Calculated properties

Compound & Symmetry & System & Theory & Remark & Result \\
\hline
Sc2CO & R-3m & - & DFT-r2SCAN & - & volume 13.5 Å³ per atom \\
Ag2ZnSnS4 & I-42m & +1% biaxial strain in the (001) plane & CAM-B3LYP & - & calculated band gap 4.04 eV \\
tetragonal Zn$_4$CdS$_5$ & I$\bar{4}$m2 & - & DFT-PBEsol & - & elastic Debye temperature 319.5 K \\
Pb2AlNbO6 & Fm-3m & - & DSH & - & calculated band gap 4.52 eV \\
rock-salt TiC & Fm-3m & -0.75% uniaxial strain along [001] & r2SCAN+rVV10 & - & density of states within about 0.2 eV of the Fermi level 0.127 states/eV per atom; Drude plasma energy (mean over directions) 3.819 eV; Drude plasma energy (in the basal plane) 3.828 eV; Drude plasma energy (along c) 3.802 eV; resistivity times mean free path, ρλ (mean over directions) 23.35 10⁻¹⁶ Ω m²; resistivity times mean free path, ρλ (in the basal plane) 23.28 10⁻¹⁶ Ω m² \\
monoclinic Ba$_2$Sc$_2$O$_5$ & C2/m & - & WC & - & energy of formation -3.40 eV per atom \\
Ba2SrIn2AsP3 & Cm & - & DFT-r2SCAN & - & lattice constant a 16.47 Å; lattice constant b 4.279 Å; lattice constant c 7.805 Å; density 4.855 g/cm³; mean distance to the nearest neighbour 2.797 Å; β of the conventional cell 109.1 ° \\
AgInSn2 & P4/mmm & - & DFT-HSE06 & without LO-TO splitting & top optical phonon 104 cm⁻¹ \\